First-principles data

scandium–zinc neutral-atom pair in isolation, lowest electronic state obtained, classical binary collision, repulsive part of the potential only, energy in the centre-of-mass frame / scalar-relativistic MP2 (remark: not checked against measurements) / momentum-transfer cross section at 100 eV: 3.45 Å² / momentum-transfer cross section at 300 eV: 2.02 Å² / momentum-transfer cross section at 1000 eV: 1.05 Å² / momentum-transfer cross section at 3000 eV: 0.533 Å²
cobalt–rhenium neutral-atom pair in isolation, lowest electronic state obtained, classical binary collision, repulsive part of the potential only, energy in the centre-of-mass frame / scalar-relativistic PBE0 (remark: not checked against measurements) / momentum-transfer cross section at 100 eV: 3.93 Å² / momentum-transfer cross section at 300 eV: 2.62 Å² / momentum-transfer cross section at 1000 eV: 1.55 Å² / momentum-transfer cross section at 3000 eV: 0.874 Å²
carbon–osmium neutral-atom pair in isolation, lowest electronic state obtained, classical binary collision, repulsive part of the potential only, energy in the centre-of-mass frame / scalar-relativistic ωB97M-V (remark: not checked against measurements) / momentum-transfer cross section at 100 eV: 2.55 Å² / momentum-transfer cross section at 300 eV: 1.59 Å² / momentum-transfer cross section at 1000 eV: 0.801 Å² / momentum-transfer cross section at 3000 eV: 0.376 Å²
krypton–niobium neutral-atom pair in isolation, lowest electronic state obtained, classical binary collision, repulsive part of the potential only, energy in the centre-of-mass frame / scalar-relativistic PBE0 (remark: not checked against measurements) / momentum-transfer cross section at 100 eV: 4.98 Å² / momentum-transfer cross section at 300 eV: 3.05 Å² / momentum-transfer cross section at 1000 eV: 1.59 Å² / momentum-transfer cross section at 3000 eV: 0.834 Å²
an isolated pair of neutral Na and K atoms, lowest electronic state found, classical scattering by the repulsive part of the potential, by centre-of-mass energy / scalar-relativistic MP2 (remark: not checked against measurements) / momentum-transfer cross section at 100 eV: 2.94 Å² / momentum-transfer cross section at 300 eV: 1.49 Å² / momentum-transfer cross section at 1000 eV: 0.683 Å² / momentum-transfer cross section at 3000 eV: 0.277 Å²
carbon–cesium neutral-atom pair in isolation, lowest electronic state obtained, classical binary collision, repulsive part of the potential only, energy in the centre-of-mass frame / scalar-relativistic ωB97M-V (remark: not checked against measurements) / momentum-transfer cross section at 100 eV: 3.15 Å² / momentum-transfer cross section at 300 eV: 1.76 Å² / momentum-transfer cross section at 1000 eV: 0.813 Å² / momentum-transfer cross section at 3000 eV: 0.351 Å²
aluminum–palladium neutral-atom pair in isolation, lowest electronic state obtained, classical binary collision, repulsive part of the potential only, energy in the centre-of-mass frame / scalar-relativistic Hartree-Fock (remark: not checked against measurements) / momentum-transfer cross section at 100 eV: 3.62 Å² / momentum-transfer cross section at 300 eV: 2.22 Å² / momentum-transfer cross section at 1000 eV: 1.10 Å² / momentum-transfer cross section at 3000 eV: 0.529 Å²
an isolated pair of neutral K and Au atoms, lowest electronic state found, classical scattering by the repulsive part of the potential, by centre-of-mass energy / scalar-relativistic MP2 (remark: not checked against measurements; less sure, as one determinant describes the pair poorly) / momentum-transfer cross section at 3000 eV: 0.794 Å²
an isolated pair of neutral C and K atoms, lowest electronic state found, classical scattering by the repulsive part of the potential, by centre-of-mass energy / scalar-relativistic LDA (remark: not checked against measurements) / momentum-transfer cross section at 100 eV: 2.02 Å² / momentum-transfer cross section at 300 eV: 1.11 Å² / momentum-transfer cross section at 1000 eV: 0.448 Å² / momentum-transfer cross section at 3000 eV: 0.173 Å²
silicon–lead neutral-atom pair in isolation, lowest electronic state obtained, classical binary collision, repulsive part of the potential only, energy in the centre-of-mass frame / scalar-relativistic r2SCAN (remark: not checked against measurements) / momentum-transfer cross section at 100 eV: 4.22 Å² / momentum-transfer cross section at 300 eV: 2.61 Å² / momentum-transfer cross section at 1000 eV: 1.39 Å² / momentum-transfer cross section at 3000 eV: 0.698 Å²
an isolated pair of neutral Ca and Ge atoms, lowest electronic state found, classical scattering by the repulsive part of the potential, by centre-of-mass energy / scalar-relativistic PBE0 (remark: not checked against measurements) / momentum-transfer cross section at 100 eV: 3.80 Å² / momentum-transfer cross section at 300 eV: 2.22 Å² / momentum-transfer cross section at 1000 eV: 1.09 Å² / momentum-transfer cross section at 3000 eV: 0.544 Å²
sodium–arsenic neutral-atom pair in isolation, lowest electronic state obtained, classical binary collision, repulsive part of the potential only, energy in the centre-of-mass frame / scalar-relativistic CCSD(T) (remark: not checked against measurements) / momentum-transfer cross section at 100 eV: 2.90 Å² / momentum-transfer cross section at 300 eV: 1.72 Å² / momentum-transfer cross section at 1000 eV: 0.838 Å² / momentum-transfer cross section at 3000 eV: 0.381 Å²
cobalt–molybdenum neutral-atom pair in isolation, lowest electronic state obtained, classical binary collision, repulsive part of the potential only, energy in the centre-of-mass frame / scalar-relativistic ωB97M-V (remark: not checked against measurements) / momentum-transfer cross section at 100 eV: 3.58 Å² / momentum-transfer cross section at 300 eV: 2.34 Å² / momentum-transfer cross section at 1000 eV: 1.36 Å² / momentum-transfer cross section at 3000 eV: 0.726 Å²
chromium–tantalum neutral-atom pair in isolation, lowest electronic state obtained, classical binary collision, repulsive part of the potential only, energy in the centre-of-mass frame / scalar-relativistic ωB97M-V (remark: not checked against measurements) / momentum-transfer cross section at 100 eV: 3.79 Å² / momentum-transfer cross section at 300 eV: 2.54 Å² / momentum-transfer cross section at 1000 eV: 1.49 Å² / momentum-transfer cross section at 3000 eV: 0.817 Å²
titanium–manganese neutral-atom pair in isolation, lowest electronic state obtained, classical binary collision, repulsive part of the potential only, energy in the centre-of-mass frame / scalar-relativistic r2SCAN (remark: not checked against measurements) / momentum-transfer cross section at 100 eV: 2.78 Å² / momentum-transfer cross section at 300 eV: 1.76 Å² / momentum-transfer cross section at 1000 eV: 0.984 Å² / momentum-transfer cross section at 3000 eV: 0.488 Å²
magnesium–calcium neutral-atom pair in isolation, lowest electronic state obtained, classical binary collision, repulsive part of the potential only, energy in the centre-of-mass frame / scalar-relativistic LDA (remark: not checked against measurements) / momentum-transfer cross section at 100 eV: 3.19 Å² / momentum-transfer cross section at 300 eV: 1.61 Å² / momentum-transfer cross section at 1000 eV: 0.718 Å² / momentum-transfer cross section at 3000 eV: 0.304 Å²
chromium–zirconium neutral-atom pair in isolation, lowest electronic state obtained, classical binary collision, repulsive part of the potential only, energy in the centre-of-mass frame / scalar-relativistic ωB97M-V (remark: not checked against measurements) / momentum-transfer cross section at 100 eV: 3.60 Å² / momentum-transfer cross section at 300 eV: 2.35 Å² / momentum-transfer cross section at 1000 eV: 1.33 Å² / momentum-transfer cross section at 3000 eV: 0.673 Å²
sulfur–iodine neutral-atom pair in isolation, lowest electronic state obtained, classical binary collision, repulsive part of the potential only, energy in the centre-of-mass frame / scalar-relativistic CCSD(T) (remark: not checked against measurements) / momentum-transfer cross section at 100 eV: 4.62 Å² / momentum-transfer cross section at 300 eV: 2.72 Å² / momentum-transfer cross section at 1000 eV: 1.37 Å²
an isolated pair of neutral Ne and Sn atoms, lowest electronic state found, classical scattering by the repulsive part of the potential, by centre-of-mass energy / scalar-relativistic r2SCAN (remark: not checked against measurements) / momentum-transfer cross section at 100 eV: 3.45 Å² / momentum-transfer cross section at 300 eV: 2.07 Å² / momentum-transfer cross section at 1000 eV: 1.00 Å² / momentum-transfer cross section at 3000 eV: 0.472 Å²
copper–bromine neutral-atom pair in isolation, lowest electronic state obtained, classical binary collision, repulsive part of the potential only, energy in the centre-of-mass frame / scalar-relativistic r2SCAN (remark: not checked against measurements) / momentum-transfer cross section at 100 eV: 3.63 Å² / momentum-transfer cross section at 300 eV: 2.33 Å² / momentum-transfer cross section at 1000 eV: 1.32 Å² / momentum-transfer cross section at 3000 eV: 0.678 Å²
an isolated pair of neutral Fe and Sn atoms, lowest electronic state found, classical scattering by the repulsive part of the potential, by centre-of-mass energy / scalar-relativistic LDA (remark: not checked against measurements) / momentum-transfer cross section at 100 eV: 4.33 Å² / momentum-transfer cross section at 300 eV: 2.73 Å² / momentum-transfer cross section at 1000 eV: 1.45 Å² / momentum-transfer cross section at 3000 eV: 0.776 Å²
chlorine–chromium neutral-atom pair in isolation, lowest electronic state obtained, classical binary collision, repulsive part of the potential only, energy in the centre-of-mass frame / scalar-relativistic r2SCAN (remark: not checked against measurements) / momentum-transfer cross section at 100 eV: 3.15 Å² / momentum-transfer cross section at 300 eV: 1.86 Å² / momentum-transfer cross section at 1000 eV: 0.921 Å² / momentum-transfer cross section at 3000 eV: 0.421 Å²
argon–strontium neutral-atom pair in isolation, lowest electronic state obtained, classical binary collision, repulsive part of the potential only, energy in the centre-of-mass frame / scalar-relativistic MP2 (remark: not checked against measurements; less sure, as one determinant describes the pair poorly) / momentum-transfer cross section at 100 eV: 4.54 Å² / momentum-transfer cross section at 300 eV: 2.57 Å² / momentum-transfer cross section at 1000 eV: 1.21 Å²
aluminum–cadmium neutral-atom pair in isolation, lowest electronic state obtained, classical binary collision, repulsive part of the potential only, energy in the centre-of-mass frame / scalar-relativistic MP2 (remark: not checked against measurements) / momentum-transfer cross section at 100 eV: 3.73 Å² / momentum-transfer cross section at 300 eV: 2.29 Å² / momentum-transfer cross section at 1000 eV: 1.14 Å² / momentum-transfer cross section at 3000 eV: 0.543 Å²
iron–gold neutral-atom pair in isolation, lowest electronic state obtained, classical binary collision, repulsive part of the potential only, energy in the centre-of-mass frame / scalar-relativistic LDA (remark: not checked against measurements) / momentum-transfer cross section at 100 eV: 4.30 Å² / momentum-transfer cross section at 300 eV: 2.77 Å² / momentum-transfer cross section at 1000 eV: 1.59 Å² / momentum-transfer cross section at 3000 eV: 0.891 Å²
an isolated pair of neutral Zn and Kr atoms, lowest electronic state found, classical scattering by the repulsive part of the potential, by centre-of-mass energy / scalar-relativistic ωB97M-V (remark: not checked against measurements) / momentum-transfer cross section at 100 eV: 3.98 Å² / momentum-transfer cross section at 300 eV: 2.44 Å² / momentum-transfer cross section at 1000 eV: 1.37 Å² / momentum-transfer cross section at 3000 eV: 0.708 Å²
barium–osmium neutral-atom pair in isolation, lowest electronic state obtained, classical binary collision, repulsive part of the potential only, energy in the centre-of-mass frame / scalar-relativistic CCSD(T) (remark: not checked against measurements; less sure, as one determinant describes the pair poorly) / momentum-transfer cross section at 300 eV: 3.79 Å² / momentum-transfer cross section at 1000 eV: 2.23 Å² / momentum-transfer cross section at 3000 eV: 1.26 Å²
an isolated pair of neutral Be and Rb atoms, lowest electronic state found, classical scattering by the repulsive part of the potential, by centre-of-mass energy / scalar-relativistic PBE0 (remark: not checked against measurements) / momentum-transfer cross section at 100 eV: 2.44 Å² / momentum-transfer cross section at 300 eV: 1.20 Å² / momentum-transfer cross section at 1000 eV: 0.507 Å² / momentum-transfer cross section at 3000 eV: 0.193 Å²
chlorine–zinc neutral-atom pair in isolation, lowest electronic state obtained, classical binary collision, repulsive part of the potential only, energy in the centre-of-mass frame / scalar-relativistic Hartree-Fock (remark: not checked against measurements) / momentum-transfer cross section at 100 eV: 3.23 Å² / momentum-transfer cross section at 300 eV: 1.88 Å² / momentum-transfer cross section at 1000 eV: 0.987 Å² / momentum-transfer cross section at 3000 eV: 0.471 Å²
fluorine–rhenium neutral-atom pair in isolation, lowest electronic state obtained, classical binary collision, repulsive part of the potential only, energy in the centre-of-mass frame / scalar-relativistic r2SCAN (remark: not checked against measurements) / momentum-transfer cross section at 100 eV: 2.91 Å² / momentum-transfer cross section at 300 eV: 1.82 Å² / momentum-transfer cross section at 1000 eV: 0.980 Å² / momentum-transfer cross section at 3000 eV: 0.485 Å²
calcium–nickel neutral-atom pair in isolation, lowest electronic state obtained, classical binary collision, repulsive part of the potential only, energy in the centre-of-mass frame / scalar-relativistic ωB97M-V (remark: not checked against measurements) / momentum-transfer cross section at 100 eV: 3.01 Å² / momentum-transfer cross section at 300 eV: 1.83 Å² / momentum-transfer cross section at 1000 eV: 0.998 Å² / momentum-transfer cross section at 3000 eV: 0.495 Å²
an isolated pair of neutral Tc and Ir atoms, lowest electronic state found, classical scattering by the repulsive part of the potential, by centre-of-mass energy / scalar-relativistic LDA (remark: not checked against measurements) / momentum-transfer cross section at 100 eV: 4.75 Å² / momentum-transfer cross section at 300 eV: 3.28 Å² / momentum-transfer cross section at 1000 eV: 1.98 Å² / momentum-transfer cross section at 3000 eV: 1.12 Å²